Computed values

Mo3ReS6Se2 (P3m1) | PBE+D3(BJ) (remark: doubtful) | DOS within ~0.4 eV of EF 0.269 states/eV per atom | spin polarization P close to the Fermi level 13.94 %
Zr9W3MoCo intermetallic (P6_3/mmc, no. 194) | PBE | average volume per atom 20.3 Å³ per atom
Ga3InSe3Te (P3m1, no. 156), +1.2% [1-100]/[11-20] shear strain | r2SCAN+D3(BJ)-ATM | calculated bandgap 0.81 eV
CuAl4 intermetallic (R-3m, no. 166) | EAM (force field) | Voigt–Reuss–Hill shear modulus 31.66 GPa | Young's modulus (Voigt–Reuss–Hill average) 84.59 GPa | C11 143.9 GPa | C12 72.06 GPa | C13 60.34 GPa | C33 111.2 GPa
Fe4Co3Ni intermetallic (Im-3m, no. 229) | PBEsol | DOS within ~0.2 eV of EF 1.073 states/eV per atom | spin polarization P close to the Fermi level -70.89 % | Voigt–Reuss–Hill shear modulus 64.92 GPa | Young's modulus (Voigt–Reuss–Hill average) 177.3 GPa | C11 243.7 GPa | C12 209.0 GPa
B2LaScSe6 (R-3, no. 148) | MACE-MPA-0 (machine-learned potential) (remark: without LO-TO splitting) | maximum zone-center phonon frequency (no LO-TO splitting) 628 cm⁻¹
PbSnO3 (lead tin oxide) (P4mm, no. 99) | PBE | formation enthalpy -1.34 eV per atom
ZnCdTe2 (zinc cadmium telluride) (P-4m2, no. 115), (001) biaxial strain, ε = +2.4% | PET-OMat-S (machine-learned potential) | strain energy per atom 4.994 meV/atom | mean in-plane stress σ∥ (positive = tensile) 1.002 GPa